DFT results

compound; space group; system; theory; remark; result; measured
delta′-Al₃Li; Pm3̄m, no. 221; -; RPBE; -; lattice parameter along the a axis 4.055 Å; a = 4.01 Å (δ' (L1_2), precipitate in Al-Li alloys)
isolated Ni atom on a suspended pristine 1H-MoS₂ monolayer; -; at its adsorption site; r2SCAN+rVV10; -; "net Bader charge of Ni 0.42 e; Hirshfeld spin population of Ni, N↑ − N↓ 0.00 μB; total spin moment M_tot 0 μB; closest Ni–S distance 2.10 Å; closest Ni–Mo distance 2.52 Å"; -
SiO₂ on Si₀.₇₅Ge₀.₂₅(001) with the in-plane lattice parameter of the Si₀.₇₅Ge₀.₂₅ fixed to that of Si; -; Si dangling bond (backed by two Si and one Ge, a model of the Pb1 centre) near the interface, 1.0 Å into the Si0.75Ge0.25 from interface 1, total charge 0, reaction: Si-H → bare Si + H in a nearby bond; r2SCAN + transition-state theory with a kT/h prefactor; "one path at one site in one model; the same calculation in HSE06 missed its lab check"; "log10 of the ZPE-corrected forward rate constant in s⁻¹ at 125 °C -19.1; log10 of the ZPE-corrected forward rate constant in s⁻¹ at 400 °C -5.8; log10(k_reverse [s⁻¹]) at 125 °C, incl. ZPE 5.8; log10(k_reverse [s⁻¹]) at 400 °C, incl. ZPE 9.0"; -
dissociation of adsorbed CH₂CHCHCH₂ into CH₂CHCHCH* and H* on Al-terminated θ-CuAl₂(001); -; -; harmonic transition-state theory on RPBE//rev-vdW-DF2; -; "log10 k_f(200 °C) in s⁻¹ -4.2; log10 k_f(300 °C) in s⁻¹ -1.1; log10 k_f(400 °C) in s⁻¹ 1.1; log10 of the backward rate constant in site⁻¹ s⁻¹ at 300 °C and unit coverages 1.2; log10 of the reaction probability per incident gas molecule at 300 °C -12.1"; -
NiCp(NO) adsorbed on Al/Ni-terminated NiAl(110); -; -; r2SCAN+rVV10//rev-vdW-DF2; the same calculation in rev-vdW-DF2 missed its lab check; "surface binding energy of the adsorbate, E_b (negative if bound) -2.50 eV; formation energy relative to Ni(s), CH₄(g), NH₃(g), H₂O(g) and H₂(g) 7.89 eV"; -
H-covered diamond(001)-2×1; -; neutral N atom on C's site, 1.01 nm² slab cell; r2SCAN+rVV10; a carrier lies partly on the slab's underside; "mean distance from nitrogen in the sixth atomic layer to its bonded host neighbours 1.47 Å; mean length of the N atom's bonds to the host (in the ninth atomic layer) 1.47 Å; mean length of the N atom's bonds to the host (in the top atomic layer, without that site's H) 1.54 Å"; -
(001) SrTiO₃/BaZrO₃ perovskite SL; -; 3 and 1 cation planes in turn, stress-free, space group Pc, pseudocubic axes a ≤ b, single domain at 0 K and fixed strain; DFT-LDA; "the same calculation in r2SCAN+rVV10 missed its lab check; the cell is polar, so this may be a frozen ferroelectric's response; omits the quantum motion that keeps real SrTiO3 non-polar"; "mean static dielectric constant ε_0 71.0; static dielectric constant perpendicular to the layers 78.8; static dielectric constant ε_0 in the a direction 67.0; static permittivity ε_b 67.0; static relative permittivity along the c axis 78.8"; -
monoclinic HfO2; P21/c; Se on O's site, on the O site with 4 Hf neighbours at a mean 2.20 Å, net spin 1 μB at charge +5 and 0 μB at charge +4; HISS; "it has rearranged away from the named sites; one charge is never the lowest (negative U); an unsure charge correction; such values missed their lab check"; emission linewidth at 0 K for electron capture by the +5 charge state 0.51 eV; -
cubic diamond (C); -; (V_C–B_C) defect complex, charge 0, spin 1/2, about Cs symmetry, nucleus: C with 4 C at 1.51 to 1.56 Å, 1.51 Å from the atom with the most spin, mean of 2 alike; r2SCAN on HSE06 geometries; may be spin-contaminated; spin density integrated over the atom's Voronoi cell -0.004 electrons; -
gaseous Mo(NtBu)2Br2; -; name: dibromobis(tert-butylimido)molybdenum; ωB97M-V//ωB97X-D3(BJ); not checked against measurements; "VIE 8.84 eV; adiabatic ionization energy 8.19 eV; vertical electron affinity 1.29 eV; adiabatic electron affinity E_ea 1.94 eV; first VDE of the corresponding monoanion 2.41 eV"; -
beta-Si₃N₄; -; (V_Si–V_N) defect complex, 3-fold Si-coordinated N site, mean distance 1.73 Å, total magnetic moment 1 μB for q = -2 and 0 μB for q = -3; r2SCAN meta-GGA; one charge is never the lowest (negative U); "configuration coordinate displacement ΔQ for the -2/-3 transition 1.14 amu^½ Å; peak atomic displacement for the -2/-3 charge-state pair 0.14 Å"; -
(101) face of α-cristobalite (SiO₂) bearing 4.9 chlorine atoms per square nanometer; -; reaction Cl* + BuSH → SBu* + HCl (BuSH = butanethiol), A = 1.63 nm², P = 10 Pa; transition-state theory on HSE06-D3(BJ)//r2SCAN+rVV10; r2SCAN+rVV10 missed its lab check on sticking probabilities; "base-10 logarithm of the per-site net rate in s⁻¹ at 150 °C, assuming no competing reactions -13.5; base-10 logarithm of the per-site net rate in s⁻¹ at 250 °C, assuming no competing reactions -11.1; base-10 logarithm of the per-site net rate in s⁻¹ at 350 °C, assuming no competing reactions -9.5; base-10 logarithm of the per-site net rate in s⁻¹ at 450 °C, assuming no competing reactions -8.3"; -
reaction SiO* → O* + Si* on Si-terminated hexagonal MoSi2(10-11); -; -; optB88-vdW//rev-vdW-DF2; not checked against measurements; reaction energy with each species adsorbed separately -0.16 eV; -
gaseous CH3N(CH3)CH2CH2NCH2; -; -; PBE0-D3(BJ); -; "nearest-neighbor C-H distance 1.090 Å; maximum C-H bond length 1.10 Å; nearest-neighbor C-N distance 1.260 Å; maximum C-N bond length 1.45 Å; C-C distance 1.52 Å"; -
single Ru atom adsorbed on the pristine β-Mo₂N(001) surface; -; -; r2SCAN+rVV10; "this method missed its lab check on metal adatoms; the slab's magnetism may be an artefact"; E_ads (vs. isolated atom, negative = bound) -5.027 eV; -
amorphous InGaZnO4 (cooled at 270 K/ps); -; "O atom (bonded to 2 In and 1 Ga; 3.38 Å from the defect) at an O vacancy holding one H (charge +1; as H on metal; the missing O was bonded to 1 In and 3 Zn; nearest metals Zn at 1.9 Å, Zn at 2.3 Å, In at 2.6 Å, Zn at 2.9 Å and Ga at 3.2 Å)"; HSE06 on r2SCAN geometries; "such values missed their lab check; a learned potential made the glass; includes a lasting rearrangement of the glass"; ¹⁷O quadrupolar coupling constant C_Q 2.48 MHz; -
surface-fluorinated β-Ga₂O₃(010), 11.6 F nm⁻²; -; reaction Ga(OCH3)* + F* + CH3OH(g) → Ga(OCH3)2* + HF(g) at a top Ga atom (originally bonded to 3 F and 2 O), lateral cell area of 1.37 nm²; HSE06-D3(BJ)//r2SCAN+rVV10; "not checked against measurements; the surface is metastable, as it has a lower form"; reaction energy ΔE for taking up the ligand -0.11 eV; -
*CCCCC → *CCC + *C2 on the Al-terminated (100) facet of RuAl; -; -; harmonic transition-state theory on RPBE//rev-vdW-DF2; -; "log10 k_f(200 °C) in s⁻¹ -5.4; log10 k_f(300 °C) in s⁻¹ -2.2; log10 k_f(400 °C) in s⁻¹ 0.0; log10 of the backward rate constant in site⁻¹ s⁻¹ at 300 °C and unit coverages 6.3"; -
gaseous AsOI; -; name: iodooxoarsenic; ωB97M-V//ωB97X-D3(BJ); "not checked against measurements; probably a little low, as the bonds to iodine come out too short"; "vertical electron affinity 1.70 eV; first VDE of the corresponding monoanion 2.16 eV"; -
vapor-phase SiH₂ insertion into a bond of SiHCl₃ producing SiH₂ClSiHCl₂; -; -; PW6B95-D3(BJ)//ωB97X-D3(BJ); the same calculation in ωB97M-V missed its lab check on activation energies; enthalpic barrier at 298 K from infinitely separated reactants along the singlet reaction path -33.3 kJ/mol; -
silicon (100) surface, 2×1 dimer reconstruction, with one chlorine atom on each dimer atom; -; reaction HfCl4 → HfCl3* + Cl* (opening one of the surface's Si-Si bonds), A = 1.18 nm², P = 10 Pa; transition-state theory on ωB97M-V//r2SCAN+rVV10; "r2SCAN+rVV10 missed its lab check on sticking probabilities; a higher saddle may lie on the way; a lower path may exist; the saddle covers only part of the step; with estimated vibrations"; log10 of the first-order rate constant for reaction of the adsorbed species, in s⁻¹, at 250 °C -9.5; -
tetragonal (P42/nmc) HfO₂ co-doped with 6.25 at.% La and 6.25 at.% Nb (cation basis); -; in-plane lattice fixed to the polar phase's (001) plane at -2% biaxial strain, most stable orientation of this phase, one Hf₂₈La₂Nb₂O₆₄ special quasirandom structure; r2SCAN+rVV10; the tetragonal cell is distorted, and is tetragonal only on average; "volume per cation site 33.71 Å^3; average in-plane stress (positive = tensile, negative = compressive) -5.0 GPa"; -
wurtzite-structure AlN with 2.08% of its cation sites occupied by B; -; cell and ions relaxed to zero stress, one Al₄₇BN₄₈ SQS cell, single ferroelectric domain; DFT-LDA; not checked against measurements; "C11 400 GPa; C12 145 GPa; C13 114 GPa; C33 374 GPa; C44 117 GPa"; -
reaction Ni(EtCp)2* → Ni(EtCp)* + (EtCp)* on Ni-terminated δ-Ni2Si(100) (axes b < a < c); -; -; r2SCAN+rVV10//rev-vdW-DF2; this method puts whole depositions too far uphill; reaction energy with each species adsorbed separately -2.76 eV; -